Calculations on the reaction F* + BuSH → SBu* + HF (BuSH = butanethiol) on amorphous Si3N4 bearing 4.3 fluorine atoms and 4.3 NH groups per square nanometer (1.16 nm² supercell, gas pressure 10 Pa) with transition-state theory on optB88-vdW//r2SCAN+rVV10 (remark: r2SCAN+rVV10 missed its lab check on sticking probabilities; its edge-sharing tetrahedra may be unusually reactive; one patch of a glass that a learned potential made; the slab has a lower form) yield a Arrhenius activation energy of the reaction from the adsorbed state (250 °C) of 1.74 eV, a log10 of the rate constant of the reaction from the adsorbed state in s⁻¹ (250 °C) of -5.5, a log10 of the reverse rate constant in s⁻¹ (250 °C) of 5.0 and a log10 of the reaction probability per collision (250 °C) of -15.3. With transition-state theory on rev-vdW-DF2//r2SCAN+rVV10, we obtain for the reaction [C2H3O2]* + Mo(CO)6 → [C2H3O2]Mo(CO)5* + CO at a full inhibitor layer of acetic acid (bound by AcOH → C2H3O2* + ½ H2; 7.4 per nm²) on clean (110) facet of W (1.48 nm² supercell, gas pressure 10 Pa) (remark: not checked against measurements; with estimated vibrations) a Arrhenius activation energy of the reaction from the adsorbed state (250 °C) of 1.31 eV, a log10 of the rate constant of the reaction from the adsorbed state in s⁻¹ (250 °C) of -2.7, a log10 of the reverse rate constant in s⁻¹ (250 °C) of 5.3 and a log10 of the reaction probability per collision (250 °C) of -17.2. With transition-state theory on optB88-vdW//r2SCAN+rVV10, we obtain for the reaction HfCl4 → HfCl3* + Cl* on Ru(0001) surface covered by a quarter monolayer of oxygen on hcp sites in a (2×2) pattern (1.01 nm² supercell, gas pressure 10 Pa) (remark: r2SCAN+rVV10 missed its lab check on sticking probabilities) a Arrhenius activation energy of the reaction from the adsorbed state (250 °C) of 0.43 eV, a log10 of the rate constant of the reaction from the adsorbed state in s⁻¹ (250 °C) of 8.6, a log10 of the reverse rate constant in s⁻¹ (250 °C) of 9.5 and a log10 of the forward rate per site in s⁻¹, ignoring the reverse reaction (250 °C) of 4.1. With transition-state theory on HSE06-D3(BJ)//r2SCAN+rVV10, we obtain for the reaction O-H* + Mo(NtBu)2(NMe2)2 → O-Mo(NtBu)2(NMe2)* + HNMe2 (Mo(NtBu)2(NMe2)2 = bis(tert-butylimido)bis(dimethylamido)molybdenum) on methylated amorphous SiO2 (a model of SiOCH), with 2.8 Si-CH3 and 1.4 OH per nm² (1.45 nm² cell, gas at 10 Pa) (remark: r2SCAN+rVV10 missed its lab check on sticking probabilities; one patch of a glass that a learned potential made; the slab may have a lower form) a Arrhenius activation energy of the reaction from the adsorbed state (250 °C) of 0.16 eV, a log10 of the rate constant of the reaction from the adsorbed state in s⁻¹ (250 °C) of 10.9, a log10 of the reverse rate constant in s⁻¹ (250 °C) of 6.1 and a log10 of the reaction probability per collision (250 °C) of -0.1. With transition-state theory on rev-vdW-DF2//r2SCAN+rVV10, we obtain for the reaction O-H* + Ru(tmm)(CO)3 → O-Ru(CO)3(tmm·H)* (Ru(tmm)(CO)3 = tricarbonyl(trimethylenemethane)ruthenium) at a full inhibitor layer of trimethoxy(propyl)silane (bound by Si(nPr)(OMe)3 + H* → SiC5H13O2* + CH4O; 2.0 per nm²) on amorphous WO3 with 4.1 OH/nm² (model of the native oxide on W) (1.46 nm² supercell, gas pressure 10 Pa) (remark: not checked against measurements; a structure isn't fully relaxed; an upper limit; from a constrained structure, not a true saddle; one patch of a glass that a learned potential made; other bonds change too; the true top may be higher; with estimated vibrations) a Arrhenius activation energy of the reaction from the adsorbed state (250 °C) of 1.59 eV, a log10 of the rate constant of the reaction from the adsorbed state in s⁻¹ (250 °C) of -2.3 and a log10 of the reaction probability per collision (250 °C) of -16.3. Calculations on the reaction O-H* + Hf(MeCp)2Me2 → O-Hf(MeCp)2Me* + CH4 (Hf(MeCp)2Me2 = dimethylbis(methylcyclopentadienyl)hafnium) at a full inhibitor layer of bis(dimethylamino)dimethylsilane (bound by SiMe2(NMe2)2 + H* → SiC4H12N* + C2H7N; 1.7 per nm²) on OH-terminated amorphous HfO2 (6.7 OH nm⁻²) (1.19 nm² supercell, gas pressure 10 Pa) with transition-state theory on HSE06-D3(BJ)//r2SCAN+rVV10 (remark: not checked against measurements; crowded by its periodic images; one patch of a glass that a learned potential made; with estimated vibrations) yield a Arrhenius activation energy of the reaction from the adsorbed state (250 °C) of 1.71 eV and a log10 of the rate constant of the reaction from the adsorbed state in s⁻¹ (250 °C) of -5.2. Calculations on the reaction Zr(NMe2)4 → C8H23N4Zr* + H* (by C-H scission; Zr(NMe2)4 = tetrakis(dimethylamido)zirconium) at a full inhibitor layer of butanethiol (bound by BuSH → C4H9S* + ½ H2; 6.1 per nm²), less one molecule per cell, on clean (111) facet of Cu (1.48 nm² supercell, gas pressure 10 Pa) with transition-state theory on rev-vdW-DF2//r2SCAN+rVV10 (remark: not checked against measurements; with estimated vibrations) yield a Arrhenius activation energy of the reaction from the adsorbed state (250 °C) of 2.57 eV, a log10 of the rate constant of the reaction from the adsorbed state in s⁻¹ (250 °C) of -14.1 and a log10 of the reaction probability per collision (250 °C) of -29.0. Calculations on the reaction OH* + BuSH → SBu* + H2O (BuSH = butanethiol) on 4H-SiC(0001) with 1 ML of OH (one atop each surface Si) (0.98 nm² supercell, gas pressure 10 Pa) with transition-state theory on HSE06-D3(BJ)//r2SCAN+rVV10 (remark: r2SCAN+rVV10 missed its lab check on sticking probabilities; a higher saddle may lie on the way; on the hexagonally stacked one of this polytype's two terraces) yield a Arrhenius activation energy of the reaction from the adsorbed state (250 °C) of 3.15 eV, a log10 of the rate constant of the reaction from the adsorbed state in s⁻¹ (250 °C) of -19.8, a log10 of the reverse rate constant in s⁻¹ (250 °C) of -10.4 and a log10 of the reaction probability per collision (250 °C) of -32.8. Calculations on the reaction C4H12NOSi* + H2 → C4H13NOSi + H* at a full inhibitor layer of bis(dimethylamino)dimethylsilane (bound by SiMe2(NMe2)2 + H* → SiC4H12N* + C2H7N; 1.8 per nm²) on OH-terminated amorphous Al2O3 (7.2 OH nm⁻²) (1.11 nm² supercell, gas pressure 10 Pa) with transition-state theory on optB88-vdW//r2SCAN+rVV10 (remark: r2SCAN+rVV10 missed its lab check on layers' densities and losses; an unconfirmed saddle; one patch of a glass that a learned potential made; the slab has a lower form; with estimated vibrations) yield a Arrhenius activation energy of the reaction from the adsorbed state (250 °C) of 1.97 eV, a log10 of the rate constant of the reaction from the adsorbed state in s⁻¹ (250 °C) of -5.9 and a log10 of the reaction probability per collision (250 °C) of -21.6. With transition-state theory on rev-vdW-DF2//r2SCAN+rVV10, we obtain for the reaction Mo(CO)6 → Mo(CO)5* + CO* at a full inhibitor layer of bis(dimethylamino)dimethylsilane (bound by SiMe2(NMe2)2 → SiC6H17N2* + ½ H2; 2.0 per nm²) on clean (110) facet of Mo (1.54 nm² supercell, gas pressure 10 Pa) (remark: not checked against measurements; from a constrained structure, not a true saddle; the inhibitors move aside, over an unknown barrier; the top may be a constrained point on the way into the layer; with estimated vibrations) a Arrhenius activation energy of the reaction from the adsorbed state (250 °C) of 0.89 eV, a log10 of the rate constant of the reaction from the adsorbed state in s⁻¹ (250 °C) of 2.2, a log10 of the reverse rate constant in s⁻¹ (250 °C) of -17.2 and a log10 of the reaction probability per collision (250 °C) of -11.1. With transition-state theory on ωB97M-V//r2SCAN+rVV10, we obtain for the reaction C6H11O* + H2O → C6H12O + OH* at a full inhibitor layer of 3-hexyne (bound by hexyne + H* → C6H11*; 2.7 per nm²) on amorphous TiO2 with 4.1 OH per nm² (1.46 nm² cell, gas at 10 Pa) (remark: r2SCAN+rVV10 missed its lab check on layers' densities and losses; one patch of a glass that a learned potential made) a Arrhenius activation energy of the reaction from the adsorbed state (250 °C) of 0.89 eV, a log10 of the rate constant of the reaction from the adsorbed state in s⁻¹ (250 °C) of 3.6, a log10 of the reverse rate constant in s⁻¹ (250 °C) of 9.7, a Arrhenius activation energy of desorption of the gaseous product (250 °C) of 0.60 eV, a log10 of the rate constant of desorption of the gaseous product in s⁻¹ (250 °C) of 12.0 and a log10 of the reaction probability per collision (250 °C) of -5.6. With transition-state theory on r2SCAN+rVV10, we obtain for the reaction MoF6 → MoF5* + F* at a full inhibitor layer of pyridine (bound by pyridine → C5H4N* + ½ H2; 4.5 per nm²) on bare TiN(100) (1.78 nm² cell, gas at 10 Pa) (remark: not checked against measurements; each molecule is taken to wait as the bound ion; from a constrained structure, not a true saddle; its electronic state is in doubt; the adsorbed precursor is ionized, so this holds only at about one per cell; the top may be a constrained point on the way into the layer; with estimated vibrations) a Arrhenius activation energy of the reaction from the adsorbed state (400 °C) of 0.76 eV, a log10 of the prefactor of the reaction from the adsorbed state in s⁻¹ (400 °C) of 12.1, a log10 of the rate constant of the reaction from the adsorbed state in s⁻¹ (400 °C) of 6.4 and a log10 of the forward rate per site in s⁻¹, ignoring the reverse reaction (400 °C) of 4.1. Calculations on the reaction NH2* + aniline → NHPh* + NH3 on Si(100)-(2×1) surface with one NH2 and one H per dimer and all NH2 groups aligned on one side of the row (1.18 nm² supercell, gas pressure 10 Pa) with transition-state theory on HSE06-D3(BJ)//r2SCAN+rVV10 (remark: r2SCAN+rVV10 missed its lab check on sticking probabilities; with estimated vibrations) yield a Arrhenius activation energy of the reaction from the adsorbed state (250 °C) of 1.38 eV, a log10 of the rate constant of the reaction from the adsorbed state in s⁻¹ (250 °C) of -1.9, a log10 of the reverse rate constant in s⁻¹ (250 °C) of -0.3 and a log10 of the reaction probability per collision (250 °C) of -12.8.